We ran r²SCAN + Landauer transport on H at the Σ3 (112)[1-10] symmetric tilt grain boundary (coherent twin) in bcc Mo (interstitial impurity, 8.22 impurity atoms per nm²) (remark: this method missed its lab check on pure metals' clean boundaries; the functionals differ widely on the added resistance; may not be converged) and found that its ΔRA relative to the clean boundary is 0.041 fΩ m², its specific resistance (resistance × area) is 0.694 fΩ m², its 1 − T̄ (T̄ = mean electron transmission probability) is 45.4 % and its conductance per area from the Landauer formula is 0.6545 ×10¹⁵ S/m².
We ran r²SCAN + Landauer transport on Cl at the Σ11 STGB (boundary plane (332), tilt axis [1-10]) in fcc Cu (on Cu sites, solute coverage 3.34 atoms/nm²) (remark: this method missed its lab check on pure metals' clean boundaries; the solute changed the boundary's structure; may not be converged) and found that its ΔRA relative to the clean boundary is 0.333 fΩ m², its specific resistance (resistance × area) is 0.515 fΩ m², its 1 − T̄ (T̄ = mean electron transmission probability) is 36.6 % and its conductance per area from the Landauer formula is 0.7113 ×10¹⁵ S/m².
We ran LAK + Landauer transport on ruthenium replacing aluminum at an asymmetric Σ27 (1 -4 1)/(-11 -4 5) grain boundary with 35.4° misorientation in CsCl-structured RuAl (areal antisite concentration of 7.06 nm⁻², lowest-energy geometry obtained) (remark: the same calculation in r2SCAN missed its lab check on pure metals' clean boundaries; includes any change in the boundary's own structure; without spin, though a magnetic state lies lower) and found that its ΔRA relative to the clean boundary is 0.29 fΩ m².
When interstitial O at the asymmetric 52.2° grain boundary (3 -4 0)/(2 -11 10) (Σ75) in CsCl-type NiAl (site ranked 45 of 141 from the most stable by a learned potential, 0.81 solute atoms per nm²) is calculated with r²SCAN + Landauer transport (remark: this method missed its lab check on pure metals' clean boundaries; may not be converged), the ΔRA relative to the clean boundary is 0.067 fΩ m², the specific resistance (resistance × area) is 0.789 fΩ m², the ⟨R⟩ for electrons impinging from the (3 -4 0) grain is 44.6 %, the ⟨R⟩ for electrons impinging from the (2 -11 10) grain is 45.1 % and the conductance per area from the Landauer formula is 0.5683 ×10¹⁵ S/m².
When Cl at the Σ9 (221)[1-10] symmetric tilt grain boundary in fcc Ir (on Ir sites, solute coverage 4.51 atoms/nm²) is calculated with PBEsol + Landauer transport (remark: the same calculation in r2SCAN missed its lab check on pure metals' clean boundaries; the solute changed the boundary's structure; may not be converged), the ΔRA relative to the clean boundary is 0.096 fΩ m², the specific resistance (resistance × area) is 0.706 fΩ m², the 1 − T̄ (T̄ = mean electron transmission probability) is 58.3 % and the conductance per area from the Landauer formula is 0.8249 ×10¹⁵ S/m².
When Cl at the Σ5 (001) twist grain boundary in fcc Rh (substituting for Rh, 2.77 solute atoms per nm²) is calculated with LAK + Landauer transport (remark: the same calculation in r2SCAN missed its lab check on pure metals' clean boundaries; may not be converged), the ΔRA relative to the clean boundary is 0.141 fΩ m², the specific resistance (resistance × area) is 0.516 fΩ m², the 1 − T̄ (T̄ = mean electron transmission probability) is 55.3 % and the conductance per area from the Landauer formula is 1.072 ×10¹⁵ S/m².
When interstitial H solute at the (011) twin interface in NiSi with the MnP structure (segregant areal density 1.51 nm^-2) is calculated with PBEsol + Landauer transport (remark: the same calculation in r2SCAN missed its lab check on pure metals' clean boundaries; may not be converged), the ΔRA relative to the clean boundary is -0.020 fΩ m², the specific resistance (resistance × area) is 1.76 fΩ m², the 1 − T̄ (T̄ = mean electron transmission probability) is 50.1 % and the conductance per area from the Landauer formula is 0.2843 ×10¹⁵ S/m².
When S substituting for Al at the (211) twin boundary in θ-CuAl2 (segregant areal density 1.36 nm^-2) is calculated with LAK + Landauer transport (remark: the same calculation in r2SCAN missed its lab check on pure metals' clean boundaries; may include another fault beside the boundary; may not be converged), the ΔRA relative to the clean boundary is 0.154 fΩ m², the specific resistance (resistance × area) is 1.10 fΩ m², the 1 − T̄ (T̄ = mean electron transmission probability) is 50.7 % and the conductance per area from the Landauer formula is 0.4602 ×10¹⁵ S/m².